DFT results

Cu6Au5Ga (Cmmm) by DFT (r2SCAN) → mean net atomic charge of Cu from Bader analysis 0.29 e, mean net atomic charge of Au from Bader analysis -0.43 e, mean net atomic charge of Ga from Bader analysis 0.45 e